Simulation summary

Compound & Space group & Case & Theory & Remark & Result \\
\hline
strontium hydride SrH$_{2}$ & Fm$\bar{3}$m & neutral V$_{H}$, cell size N$_{atoms}$ = 24 & PW91 & doubtful: the moment doesn't fit the electron count, so bands are partly filled on this k-mesh & total spin moment per cell 0.778 μB; maximum atom-resolved spin moment 0.016 μB \\
zinc indium telluride ZnIn$_{2}$Te$_{4}$ & I$\bar{4}$ & neutral V$_{In}$ (site 2 of 2), cell size N$_{atoms}$ = 35 & DFT (PBE) & - & total spin moment per cell 1 μB; maximum atom-resolved spin moment 0.442 μB \\
ordered Mg$_{0.5}$Zn$_{0.5}$O & P$\bar{4}$m2 & Cu$_{Zn}$, substitution level 1/8 & DFT (PBE) & - & total spin moment per cell 0.999 μB; maximum atom-resolved spin moment 0.578 μB \\
cesium mercury fluoride Cs$_{2}$HgF$_{4}$ & I4/mmm & O$_{F}$ (next to 1 Hg), -1.5% biaxial strain in the (001) plane (indexed on the ordered cell), 1 in 20 & DFT-LDA & - & total spin moment per cell 1 μB; maximum atom-resolved spin moment 0.311 μB \\
indium aluminum nitride InAl$_{5}$N$_{6}$ & R3 & neutral V$_{Al}$ (site 2 of 3), cell size N$_{atoms}$ = 24 & DFT-LDA & - & total spin moment per cell 3 μB; maximum atom-resolved spin moment 0.819 μB \\
ordered Sn$_{0.5}$Si$_{0.5}$C & P3m1 & P$_{Si}$ (site 1 of 2), substitution level 1/8 & HSE06 hybrid DFT & doubtful & total spin moment per cell 0.500 μB; maximum atom-resolved spin moment 0.012 μB \\
rock-salt CsCl & - & Te$_{Cl}$, substitution level 1/16 & DFT (PBE) & - & total spin moment per cell 0.997 μB; maximum atom-resolved spin moment 0.424 μB \\
B2 O6 Pb1 Si1 & R$\bar{3}$ & Sb$_{Pb}$, substitution level 1/4 & DFT (PBE) & - & total spin moment per cell 0.997 μB; maximum atom-resolved spin moment 0.374 μB \\
ordered Ga$_{0.75}$Al$_{0.25}$N & P3m1 & C$_{N}$ (site 3 of 4), substitution level 1/16 & PBE+D3(BJ) & doubtful & total spin moment per cell 0.449 μB; maximum atom-resolved spin moment 0.266 μB \\
chalcopyrite AgGaTe$_{2}$ & - & Pb$_{Ga}$, substitution level 1/8 & r2SCAN meta-GGA & doubtful & total spin moment per cell 0.500 μB; maximum atom-resolved spin moment 0.047 μB \\
RbKMg2F6 & P4/mmm & neutral K-on-Mg antisite, 30-atom cell & DFT (PBEsol) & - & total spin moment per cell 1 μB; maximum atom-resolved spin moment 0.108 μB \\
BN & P-6m2 & C substituting for N (site 1 of 2), 4.17% C & r2SCAN+rVV10 & - & total spin moment per cell 1 μB; maximum atom-resolved spin moment 0.311 μB \\
WSeTe & - & In substituting for W in a sheet, 1 in 12 & vdW-DF-cx & doubtful & total spin moment per cell 0.995 μB \\
rhodium fluoride RhF$_{3}$ & R$\bar{3}$c & neutral V$_{F}$, cell size N$_{atoms}$ = 32 & DFT (PBEsol) & doubtful: the moment doesn't fit the electron count, so bands are partly filled on this k-mesh & total spin moment per cell 0.890 μB; maximum atom-resolved spin moment 0.279 μB \\
gallium aluminum nitride GaAl$_{5}$N$_{6}$ & P31m & C$_{N}$ (site 2 of 3), doped with 5.56% carbon & DFT (PBE) & - & total spin moment per cell 0.999 μB; maximum atom-resolved spin moment 0.275 μB \\
sodium yttrium fluoride NaYF$_{4}$ & R$\bar{3}$m & O$_{F}$ (10-fold site), doped with 6.25% oxygen & DFT (PBE) & - & total spin moment per cell 0.999 μB; maximum atom-resolved spin moment 0.653 μB \\